crystal  symmetry  case  theory  calculated smallest direct gap [eV]
ordered Mg0.5Zn0.5Te  R3m, rhombohedral  -  WC  1.228
InNaGeO4  I-4, tetragonal  -  DD-RSH-CAM  6.538
Li2HOCl  P4mm  -  HSE06+D3(BJ)  7.253
AlB3N4  P-4m2, tetragonal  uniaxial strain ∥ [110]: +3%  vdW-DF3-opt1  3.280